Calculated properties

intermetallic Y₃Al₂ (P4/mbm), wavelength: 633, thickness: 10 by PBEsol, for the best-conducting or the mean polarisation => energy of the lowest plasmon for the best-conducting or the mean polarisation 12.95 eV
ScCo2Si2 (I4/mmm) by r²SCAN, for the best-conducting or the mean polarisation (remark: above a zero of ε1 at 1.97 eV that is too damped to count) => energy of the lowest plasmon for the best-conducting or the mean polarisation 19.14 eV
SrBiI (strontium bismuth iodide) (I4/mmm), wavelength: 633, thickness: 10 by PBEsol, for the best-conducting or the mean polarisation => energy of the lowest plasmon for the best-conducting or the mean polarisation 14.02 eV
intermetallic LiCa₂CuBi₄ (P4̄m2) by r²SCAN+rVV10, for the best-conducting or the mean polarisation => energy of the lowest plasmon for the best-conducting or the mean polarisation 13.95 eV
CaCd2In (P4/mmm), wavelength: 633, thickness: 10 by PBEsol, for the best-conducting or the mean polarisation => energy of the lowest plasmon for the best-conducting or the mean polarisation 9.75 eV
intermetallic BaPd₂Al₅ (Immm), wavelength: 633, thickness: 10 by PBEsol, for the best-conducting or the mean polarisation => energy of the lowest plasmon for the best-conducting or the mean polarisation 12.11 eV
CaMg6B2 (P3m1), wavelength: 800, thickness: 10 by PBEsol, for the best-conducting or the mean polarisation => energy of the lowest plasmon for the best-conducting or the mean polarisation 6.85 eV
BaIrSi (barium iridium silicide) (P2₁3) by r²SCAN, for the best-conducting or the mean polarisation (remark: above a zero of ε1 at 1.11 eV that is too damped to count) => energy of the lowest plasmon for the best-conducting or the mean polarisation 12.33 eV
intermetallic Ba₄PtGa₂ (P3̄m1), wavelength: 633, thickness: 10 by r²SCAN, for the best-conducting or the mean polarisation => energy of the lowest plasmon for the best-conducting or the mean polarisation 9.10 eV
intermetallic NiHg₂In₂ (Pn3̄m) by r²SCAN, for the best-conducting or the mean polarisation => energy of the lowest plasmon for the best-conducting or the mean polarisation 10.47 eV
intermetallic K₄Li₅Au (I4/mmm) by r²SCAN, for the best-conducting or the mean polarisation => energy of the lowest plasmon for the best-conducting or the mean polarisation 4.23 eV
cubic ReO3 (Pm-3m), wavelength: 633, thickness: 10 by r²SCAN, for the best-conducting or the mean polarisation => energy of the lowest plasmon for the best-conducting or the mean polarisation 2.32 eV
intermetallic LiZnGa (P6̄m2), wavelength: 300, thickness: 10 by PBEsol, for the best-conducting or the mean polarisation => energy of the lowest plasmon for the best-conducting or the mean polarisation 12.39 eV
Cu4Be3Al (Im-3m) by r²SCAN, for the best-conducting or the mean polarisation => energy of the lowest plasmon for the best-conducting or the mean polarisation 2.56 eV
Zr3Ru2Pd (P-3m1), wavelength: 633, thickness: 10 by PBE, for the best-conducting or the mean polarisation => energy of the lowest plasmon for the best-conducting or the mean polarisation 11.80 eV
CuZnGe (copper zinc germanide) (F4̄3m) by r²SCAN, for the best-conducting or the mean polarisation (remark: above a zero of ε1 at 2.07 eV that is too damped to count) => energy of the lowest plasmon for the best-conducting or the mean polarisation 15.45 eV